Calculated properties

## first saddle point on the pathway for aqueous-phase Si–N cleavage by HF in a Si(OH)₃–NH₂ cluster representing silicon nitride, 6 further explicit waters, etchant at 1 mol/L, associative path; at this point: Si-F forms
B3LYP-D4/C-PCM results
r(Si–N_leaving): 1.843 Å
magnitude of the imaginary frequency ν‡: 110 cm⁻¹
bond-forming Si–F distance: 2.481 Å
attack angle relative to the bond to the leaving group: 171 degrees

## single Si atom on freestanding graphene with one O-substituted nanopore (six-carbon ring removed, all 6 rim C atoms replaced)
rev-vdW-DF2 on r²SCAN+rVV10 geometries results
remark: r2SCAN+rVV10 missed the one such barrier measured; bonds of the sheet break open; assumes that the spin changes freely; partly strain, at r2SCAN+rVV10's lattice constant
activation barrier for migration from the landing site through the 2D layer: 2.78 eV
E_pen from the most stable site: 2.92 eV

## non-crystalline SiO₂ with F, in reconstructed form, one impact of a neutral 25 eV Kr atom, θ = 0°, impact point 0.1 Å from the uppermost Si atom, impact parameter 0.89 Å to an F at +0.8 Å and 0.10 Å to an Si at −0.4 Å relative to the top, Ts = 0 K, depth positive below the highest host atom, negative above
r²SCAN molecular dynamics results
remark: the total energy wasn't well conserved; one trajectory, not a mean; a learned potential made the glass
kinetic energy (KE) of the substrate atoms at a simulation time of 1.3 fs: 0.00 eV
kinetic energy (KE) of the substrate atoms at a simulation time of 9.8 fs: 0.00 eV
kinetic energy (KE) of the substrate atoms at a simulation time of 18.5 fs: 0.09 eV
kinetic energy (KE) of the substrate atoms at a simulation time of 27.7 fs: 2.67 eV
kinetic energy (KE) of the substrate atoms at a simulation time of 39.6 fs: 8.48 eV
kinetic energy (KE) of the substrate atoms at a simulation time of 50.5 fs: 9.23 eV

## substitutional As at the Si site near the interface between SiO₂ and the polar faces of 4H-SiC, 2.5 Å into the amorphous SiO2 from interface 2, the C face, (000-1), of 4H-SiC against SiO2, at a site bonded to 1 C + 3 O, Fermi level at the VBM of 4H-SiC, against grey As and Si
HSE06 hybrid DFT results
remark: one site in one model; not checked against measurements
defect formation energy E_f for q = 0: 5.56 eV
defect formation energy E_f for q = -1: 7.82 eV

## cation-codoped polar orthorhombic Hf₀.₅Zr₀.₅O₂ containing Y (9.38% of cation sites) and V (9.38% of cation sites), unstressed, one Hf₁₃Zr₁₃Y₃V₃O₆₄ SQS, uniform polarization inversion, SA-type oxygen displacement across the cation planes, Pbcm structure on the path
DFT-LDA results
remark: not checked against measurements; the polar phase is strongly distorted
energy barrier to polarisation reversal, ΔEb: 95.4 meV per formula unit
E_reversed − E_initial (dopants fixed in place): 12.6 meV per formula unit
Psp (half the switching charge along c): 77.1 μC/cm2

## amorphous Ga-Zn-O with Ga:Zn = 5:1, O atom (bonded to 3 Ga at 1.85 to 2.06 Å) (the higher in coupling of 2 such), defect-free quenched configuration #6
r2SCAN meta-GGA results
remark: such values missed their lab check; a learned potential made the glass
C_Q (e²qQ/h) of ¹⁷O: 5.94 MHz
ηQ: 0.28

## corundum (Al₂O₃), Al interstitial (Alᵢ), M_tot = 1 μ_B at q = +2, M_tot = 0 μ_B at q = +1
DD-r²SCAN results
remark: one charge is never the lowest (negative U); from an extrapolated curve; such barriers missed their lab check, and real ones can be far lower
ΔEb for electron capture, q = +2 (classical, from potential energy curves along the configuration coordinate): 0.08 eV

## α-AlF₃(011̄2) with an added AlF₃ monomer, reaction Al* + 3 F* + 3 CF3COOH(g) → Al(CF3COO)3(g) + 3 HF(g) at the added Al atom (originally bonded to 5 F), surface area of 1.92 nm² per cell
ωB97M-V//r²SCAN+rVV10 results
remark: r2SCAN+rVV10 missed its lab check on which materials etch
ΔE_rxn per atom removed (overall reaction): 3.27 eV

## a shorted capacitor of wurtzite AlN (0001) between Pt(111) electrodes, 8 cation planes thick, fcc Pt strained to fit the film, abrupt single-domain model, with 1/3 N added for each outermost cation at its top interface, polarized away from the top interface, at the interface that the polarization points toward
r²SCAN+rVV10 results
remark: not checked against measurements; an electrode reconstructed
interfacial Al–Pt contact density (Al in the film, Pt in the electrode): 28.0 per nm²
min. contact length (film Al to electrode Pt): 2.47 Å
mean contact distance between the film's aluminum and the electrode's platinum atoms: 2.72 Å

## diamond-cubic Ge in Fd3̄m, #227, B–Bi defect pair (B_Ge–Bi_Ge), at the measured lattice, charge 0, C3v symmetry, local vibrational mode: the highest of 2, 2-fold degenerate
r2SCAN meta-GGA results
Δω_harm (¹¹B→¹⁰B at defect B): 25.4 cm⁻¹

## amorphous In-Zn-O with In:Zn = 2:1, O atom (bonded to 3 In and 1 Zn; 2.97 Å from the defect) at interstitial H (charge -1; as a hydroxyl; nearest metals Zn at 2.5 Å, Zn at 2.6 Å, In at 2.7 Å, In at 2.8 Å and In at 2.9 Å)
r2SCAN meta-GGA results
remark: such values missed their lab check; a learned potential made the glass; metals trap two of the electrons, and in HSE06 such forms are almost never as stable as charge +1; includes a lasting rearrangement of the glass; the sign means little, as η is near 1
C_Q (e²qQ/h) of ¹⁷O: -1.48 MHz
ηQ: 0.99

## bare Al(111), ordered monolayer of the sulfonic acid C6H6O3S (R-SO3H → RSO3* + ½ H2, R = phenyl), 4.84 molecules per nm², 2 per cell
r²SCAN+rVV10 on rev-vdW-DF2 geometries results
remark: this kind of calculation missed its lab check; such changes were mostly too negative; a thicker slab binds a little more weakly
ΔWF upon coating: -2.16 eV

## 3C-GaP, Zn–vacancy defect pair (Zn_Ga–V_P), charge +1, spin 1/2, about C3v symmetry, nucleus: P with 4 Ga at 2.32 to 2.39 Å, 2.32 Å from the atom with the most spin, mean of 3 alike
PBEsol on HSE06 geometries results
remark: this charge is never the stable one; the isotropic part lacks core polarization; in a test radical the isotropic part was over 25% off the all-electron value
³¹P Fermi contact hyperfine constant: 5.19 MHz
³¹P dipolar HFC A_dip (A∥ = A_iso + 2A_dip): 7.60 MHz

## amorphous Ga-Zn oxide (Ga:Zn = 1:2), O atom (of a hydroxyl; neighbours Ga at 1.88 Å (which has 4 O), Zn at 1.99 Å (4 O); H at 0.989 Å; 0.99 Å from the defect) at interstitial H (charge +1; as a hydroxyl; nearest metals Ga at 2.4 Å, Zn at 2.4 Å, Zn at 2.4 Å, Zn at 2.7 Å and Zn at 2.9 Å)
r²SCAN with a full core hole results
remark: such values missed their lab check; a learned potential made the glass; includes a lasting rearrangement of the glass
change in oxygen K-edge X-ray absorption onset energy from that of the same atom without the defect: 1.78 eV
centre-of-gravity shift of the O K-edge absorption spectrum with respect to the same atom in the defect-free cell: 0.96 eV

## H interstitial in an amorphous In-Ti mixed oxide (In:Ti = 5:1 by moles of metal), site-averaged
HISS + transition-state theory with r²SCAN prefactors results
remark: a learned potential made the glass; not checked against measurements; leaves out hops that are too fast for the theory, which lowers the mean
log10 proton-transfer rate constant (s⁻¹) at 100 °C, O–H···O → O···H–O, lowest-barrier hop, q = +1: 2.3
log10 proton-transfer rate constant (s⁻¹) at 250 °C, O–H···O → O···H–O, lowest-barrier hop, q = +1: 5.5
log10 proton-transfer rate constant (s⁻¹) at 400 °C, O–H···O → O···H–O, lowest-barrier hop, q = +1: 7.3

## Mo(C₆H₆)(CO)₃* dissociation into Mo(C₆H₆)(CO)₂* and CO* on Mo(110) with 1.7 preadsorbed C₆H₆ per nm², in-plane cell area 1.75 nm²
optB88-vdW//rev-vdW-DF2 results
remark: the same calculation in rev-vdW-DF2 missed its lab check on clean surfaces' barriers; the barrier may be too high, as the path starts above the reactants' lowest state
forward barrier Ea,fwd, referenced to the adsorbed reactant: 0.68 eV
transition-state energy relative to the gas-phase reactant: -4.50 eV

## tetragonal HfSiO₄ in I4₁/amd, #141, Si–Si defect pair (Si_Hf–Si_Hf), charge +2, C1 symmetry, local vibrational mode: the highest of 4 found about its light atoms, in a phonon gap
r2SCAN meta-GGA results
remark: further local modes may be missing
fraction of the mode's kinetic energy on one O atom 1.72 Å from the defect Si atom: 0.04
KE(O)/KE(mode) for O at 1.60 Å from defect Si (lower ratio of 2 such atoms): 0.03
kinetic energy fraction of the mode localized on an O atom near the defect: 0.02

## amorphous InGaZnO_x (In/Ga/Zn molar ratio 3/2/1), In atom (bonded to 6 O; to 5 O without the defect; 2.54 Å from the defect) at an O vacancy (charge +2; the missing O was bonded to 2 In and 1 Ga; nearest metals Ga at 2.3 Å, In at 2.5 Å, In at 2.6 Å, Zn at 2.9 Å and In at 3.1 Å)
HSE06 on r²SCAN geometries results
remark: such values missed their lab check, which had only other elements; a learned potential made the glass
indium-115 quadrupolar coupling C_Q: 302 MHz

## amorphous InGaZnO_x (In/Ga/Zn molar ratio 1/4/1), O atom (bonded to 3 Ga and 1 Zn; 2.77 Å from the defect) at an O vacancy with one H 2.0 Å away (charge -1; as H on metal; the missing O was bonded to 1 In and 2 Ga; the metals nearest to the vacant site are Ga at 1.5 Å, In at 1.6 Å, Ga at 2.3 Å, Ga at 3.3 Å and Zn at 3.6 Å)
LAK on r²SCAN geometries results
remark: such values missed their lab check; a learned potential made the glass; metals trap two of the electrons, and in HSE06 such forms are almost never as stable as charge +1
C_Q (e²qQ/h) of ¹⁷O: -3.24 MHz

## bare ruthenium (0001) substrate, band of the rock of CH3 bonded to N (mixed with the antisymmetric deformation of CH3 bonded to N; the highest in wavenumber of 4 such; 4 modes per cell) at the reacting site after the step Hf(NMe2)4 → Hf(NMe2)3* + NMe2*, in-plane cell area of 1.0 nm²
DFT (PBEsol) results
remark: not checked against measurements; the product may have lower forms
IR intensity per cell from the dynamic dipole normal to the surface: 9.6 km/mol

## monoclinic ZrO₂, Zr-site Cr (Cr_Zr), charge -2, spin 2, about C1 symmetry, nucleus: O with 3 Zr at 2.06 to 2.15 Å, 3.32 Å from the atom with the most spin
HSE06 hybrid DFT results
spin-up minus spin-down p occupation in the atom's PAW sphere: 0.005 electrons

## Ga₂O₃ in the amorphous phase, O atom (bonded to 3 Ga at 1.84 to 1.93 Å) (the higher in coupling of 2 such), defect-free quenched configuration #7
HSE06 on r²SCAN geometries results
remark: such values missed their lab check; a learned potential made the glass
C_Q (e²qQ/h) of ¹⁷O: 5.77 MHz

## polar orthorhombic (Pca21) HfO2 with Y on 12.5% of the cation sites and compensating vacancies on 3.12% of the O sites, with the dopants filling adjacent cation planes in turn, normal to the polar phase's c axis, stress-free, Hf28Y4O62 cell, lowest unconstrained path found for polarization reversal in 32 formula units
r²SCAN+rVV10 results
remark: a more distorted form of the stress-free polar phase is lower
volume per cation site at the transition state: 33.69 Å3
calculated band-gap energy (at the transition state): 4.20 eV

## 5-cation-layer CeO₂(111) slab (fluorite, Fm-3m) in vacuum, added O coverage of 2 per 51 Å² on each face, bound as peroxide
r²SCAN+rVV10 results
remark: not checked against measurements
tensile (+) or compressive (−) surface stress along the cell's 7.67 Å axis: 1.48 N/m
tension-positive surface stress at right angles to the cell's 7.67 Å side: 2.50 N/m
magnitude of the surface shear stress along the 7.67 Å cell edge: 0.00 N/m